SnSi3O8 (P2/m), +3.6% shear strain between [010] and [100] by CHGNet 0.3.0 (machine-learned potential) => total energy per atom referenced to zero strain 4.883 meV/atom, shear stress σ$_{s}$ 4.830 GPa
8H-ZnS (P63mc), +2% biaxial strain in the (0001) plane by Stillinger-Weber (force field) => total energy per atom referenced to zero strain 4.566 meV/atom, direction-averaged in-plane stress σ$_{ip}$ (positive for tension) 1.884 GPa
ordered In$_{0.5}$Ga$_{0.5}$S, sheet, biaxially strained in plane by -3% by r2SCAN meta-GGA => total energy per atom referenced to zero strain 18.57 meV/atom, average in-plane stress σ$_{2D}$ (+ tensile, − compressive) -3.401 N/m
GeSi$_{2}$N$_{4}$ (Imma), (001) in-plane biaxial strain of -0.8% by GFN1-xTB (tight binding) => total energy per atom referenced to zero strain 1.665 meV/atom, direction-averaged in-plane stress σ$_{ip}$ (positive for tension) -3.587 GPa
beta-NaFeO2-type lithium indium disulfide, under +1.5% shear between [100] and [010] by PBE+D3(BJ) => total energy per atom referenced to zero strain 0.248 meV/atom, shear stress σ$_{s}$ 0.235 GPa
titanium(IV) oxide-II, (001) in-plane biaxial strain of -0.5% by GFN1-xTB (tight binding) => total energy per atom referenced to zero strain 0.350 meV/atom, direction-averaged in-plane stress σ$_{ip}$ (positive for tension) -1.212 GPa
BiSbTe3 (P21/m), -1% biaxial strain in the (001) plane by MACE-MPA-0+D3(BJ) (machine-learned potential) => total energy per atom referenced to zero strain 1.112 meV/atom, direction-averaged in-plane stress σ$_{ip}$ (positive for tension) -0.551 GPa
w-BN (P63mc), +3% uniaxial strain along [11-20] by non-SCC DFTB (tight binding) => total energy per atom referenced to zero strain 10.97 meV/atom, σ$_{uniaxial}$ (tensile > 0) 17.55 GPa